Simulation summary

* [Cd(C3H2O4)2(H2O)3]²⁻(aq), octahedral, singlet, ligand bound by 3 carboxyl O; ligand, in any protonation state: malonate: B3LYP-D4/C-PCM with 12 explicit outer waters (remark: a structure keeps a stray imaginary mode) average Cd–O bond distance for coordinated carboxy groups 2.288 Å, ⟨r(Cd–OH2)⟩ 2.369 Å, number of hydrogen bonds donated to outer-sphere water molecules 4, no. of H-bonds accepted from outer H₂O 10